First-principles data

Task: estimate the DFT (r2SCAN) result for Y3Ni3In (Cmcm).
Answer: formation enthalpy -0.44 eV/atom